NaSrHg₂Pb₂ (P6̄m2) / PBE / net magnetic moment μ: 0.00 μB/atom
ScCuGe (P6̄2m) / PBEsol, quasi-harmonic to first order / orientationally averaged linear TEC α at T = 300 K (GGA-PBEsol): 12.4 ×10⁻⁶ K⁻¹ / linear thermal expansivity α averaged from 300 K to 1000 K using the PBEsol functional: 13.0 ×10⁻⁶ K⁻¹ / Grüneisen γ (PBEsol, 300 K): 1.72 / PBEsol thermal pressure coefficient at 300 K: 4.25 MPa/K
NaSb3O4Cl2 (Amm2) / HSE06 / calculated lowest direct bandgap: 3.47 eV
ZnSe₂O₄ (P2₁/c) / HSE06 / calculated lowest direct bandgap: 2.25 eV
CsTe2 (C2) / r²SCAN+rVV10 / theoretical density: 4.53 g/cm^3 / signed distance to the hull of all other phases (positive above): 79 meV/atom / cohesive energy per atom: 2.63 eV/atom
Ti₂NiBe₃ (R3̄m) / r²SCAN / ΔEf: -0.32 eV/atom
Y₂(CO₃)₃ (Cm) / HSE06, of the electrons alone, at long wavelengths / double refraction: 0.133 / optical index n: 1.682
Y₂B₃C₂ (Cmmm) / r²SCAN+rVV10 / ΔEf: -0.62 eV/atom